DFT results

* CaPdAl2 (Cmcm): DFT-r2SCAN volumetric mass density 4.16 g/cc, decomposition energy ΔEd (compound minus competing phases) 1 meV per atom, density of states at the Fermi level 0.40 per eV per atom
* BaHfN2 (P4/nmm): DFT-r2SCAN volumetric mass density 7.97 g/cc, decomposition energy ΔEd (compound minus competing phases) -115 meV per atom, energy of cohesion 6.07 eV atom⁻¹
* AcIr2B2 (Fddd): DFT-PBE volumetric mass density 13.09 g/cc, energy of cohesion 6.85 eV atom⁻¹, density of states at the Fermi level 0.38 per eV per atom
* Sr2CuO2Br (R-3m): r²SCAN+rVV10 volumetric mass density 4.43 g/cc, energy of cohesion 4.83 eV atom⁻¹
* YCo6P4 (P-6m2), spin-restricted: DFT-r2SCAN volumetric mass density 7.39 g/cc, energy of cohesion 4.85 eV atom⁻¹, density of states at the Fermi level 0.62 per eV per atom
* YPdTe (F-43m): r²SCAN+rVV10 volumetric mass density 7.45 g/cc, decomposition energy ΔEd (compound minus competing phases) 313 meV per atom, energy of cohesion 4.78 eV atom⁻¹, density of states at the Fermi level 0.64 per eV per atom
* AlB4O6N (P6_3mc): DFT-r2SCAN volumetric mass density 3.31 g/cc, decomposition energy ΔEd (compound minus competing phases) -48 meV per atom, energy of cohesion 6.76 eV atom⁻¹
* RaWOS3 (P1): r²SCAN+rVV10 volumetric mass density 5.47 g/cc, decomposition energy ΔEd (compound minus competing phases) 66 meV per atom, energy of cohesion 5.28 eV atom⁻¹
* MgCuAu4Zn4 (R-3m): DFT-r2SCAN volumetric mass density 12.26 g/cc, decomposition energy ΔEd (compound minus competing phases) 21 meV per atom, energy of cohesion 2.78 eV atom⁻¹, density of states at the Fermi level 0.23 per eV per atom
* Pb2MoO5 (C2/m): DFT-r2SCAN volumetric mass density 7.01 g/cc, decomposition energy ΔEd (compound minus competing phases) -4 meV per atom, energy of cohesion 4.98 eV atom⁻¹ [observed: density 7.1 g/cm³ (single crystal)]
* Y2CuP2I (R3m): r²SCAN+rVV10 volumetric mass density 5.05 g/cc, decomposition energy ΔEd (compound minus competing phases) 98 meV per atom, energy of cohesion 4.90 eV atom⁻¹
* CsCl-type osmium monosilicide: DFT-r2SCAN volumetric mass density 14.33 g/cc, energy of cohesion 6.74 eV atom⁻¹, density of states at the Fermi level 0.131 per eV per atom [observed: density 13.98 g/cm³ (CsCl type)]